First-principles data

substitutional Mg at the Al site of the Σ5 (310)[001] symmetric tilt grain boundary in CsCl-type NiAl (Γ = 1/0.78 atoms/nm²) was studied in r²SCAN (remark: not checked against measurements), where its E_seg,min (from a substitutional site in bulk NiAl, negative if bound) equals -0.38 eV.